First-principles data

crystal & symmetry & system & expt. & theory & remark & result \\
\hline
Ti$_2$CsAs$_2$O & I4/mcm & - & - & r2SCAN & the magnetic order is undecided & magnetic moment 0.0 μB/atom \\
Ti$_3$MgN(211) & Pm$\bar{3}$m & - & - & r2SCAN & - & surface energy 2.3 J/m2 \\
W$_2$HgSe$_2$S$_2$ & Pm & - & - & r2SCAN & - & formation energy -0.6 eV/atom \\
rhombohedral UCaO$_4$ & - & - & - & r2SCAN & - & shear modulus 67 GPa; Young's modulus 175 GPa \\
MoBiCsO$_6$ & Pnma & - & - & r²SCAN+U & - & shear modulus 57 GPa; Young's modulus 140 GPa \\
LiCu4Sb & F-43m & - & - & r2SCAN & - & density 7.60 g/cm³; energy above competing phases 61 meV/atom; cohesive energy 3.40 eV/atom; states at Fermi level 0.08 per eV per atom \\
Pb2Y2O7 & Fd-3m & - & - & r2SCAN & - & electronic permittivity by r2SCAN 5.01 \\
Zr$_3$O$_3$N$_2$ & Cc & - & - & r2SCAN & - & volume 14 Å³/atom \\
In$_7$TlP$_8$S$_{32}$(110) & P$\bar{4}$ & - & - & r²SCAN+rVV10 & - & semilocal electron affinity 4.80 eV; semilocal ionisation energy 6.81 eV \\
KBiO3 & Fd-3m & - & KBiO3 (phase not stated): band gap = 2.04 eV & HSE06 & - & calculated least direct gap 1.09 eV; calculated band gap with spin-orbit coupling 1.08 eV \\
TaLaO$_4$ & Pna2$_1$ & - & - & r2SCAN & - & calculated least direct gap 3.84 eV \\
CrVO3 & R3c & - & - & HSE06 & - & calculated band gap 3.0 eV \\
La2Be30Si3 & P-6 & - & - & r2SCAN & - & magnetic moment 0.0 μB/atom \\
AlOsRu$_6$Zr$_6$ & R$\bar{3}$ & - & - & r2SCAN & - & shear modulus 97 GPa; Young's modulus 249 GPa \\
TiZnCuKSe$_3$S & P1 & - & - & r2SCAN & - & formation energy -1.1 eV/atom \\
HgCa$_{27}$C$_{27}$Se$_8$(10$\bar{1}$0) & P$\bar{6}$m2 & - & - & r2SCAN & - & surface energy 0.7 J/m2 \\
GaAlAs2 & P63mc & - & - & derived from a search for surface states (r²SCAN) & may differ on a face or cut of like energy & share of the crystal's semilocal gap that the face keeps 100 % \\
SnSe$_2$O$_6$ & Pa$\bar{3}$ & - & - & r²SCAN+rVV10 & - & volume 15 Å³/atom \\
LiCuAl2Ge4N8 & P1 & (110) surface & - & r2SCAN & may be polar & surface energy 1.9 J/m2 \\
Sc4ON3 & Pm-3m & - & - & r2SCAN & - & formation energy -2.5 eV/atom \\
BaLaF5 & P63/mmc & - & - & r²SCAN+U & - & shear modulus 25 GPa; Young's modulus 69 GPa \\
InGa3(BO3)4 & C2/c & - & - & r²SCAN+rVV10 & - & density 5.00 g/cm³; energy above competing phases 31 meV/atom; cohesive energy 5.91 eV/atom \\
TiNa$_2$TeO$_6$ & R3 & - & - & HSE06 & - & calculated band gap 4.4 eV \\
TiTaAl2 & Pmmn & (001) surface & - & r2SCAN & - & work function 4.9 eV \\
ScBiO$_3$ & R3c & - & - & r2SCAN & - & bulk modulus 84 GPa \\
chalcopyrite GaLiTe$_2$ & - & - & - & r²SCAN+rVV10 & - & density 4.67 g/cm³; energy above competing phases -20 meV/atom; cohesive energy 3.13 eV/atom \\
Tl3VO4 & Imm2 & - & - & HSEsol & - & magnetic moment 0.0 μB/atom \\
ScBeZnMgNaSe$_5$ & P1 & - & - & r2SCAN & - & formation energy -1.3 eV/atom \\
Ni2BeSi & Fm-3m & temperature: 1600 & - & PET-MAD, by classical dynamics at 300 K & - & linear thermal expansion at 300 K in dynamics under a universal potential 15.7 10⁻⁶/K \\
Ti$_2$HfO$_6$ & C2/m & - & - & r2SCAN & - & formation energy -3.4 eV/atom \\
K2Sr8Te9 & R-3m & (0001) surface & - & DD-RSH-CAM, as a correction to r²SCAN+rVV10 & - & ionisation energy by DD-RSH-CAM 1.85 eV; electron affinity by DD-RSH-CAM -1.14 eV \\
Zn$_3$BiBa$_5$KGe$_5$O$_{21}$ & P2$_1$ & - & - & r²SCAN+U & - & density 5.08 g/cm³; energy above competing phases 35 meV/atom \\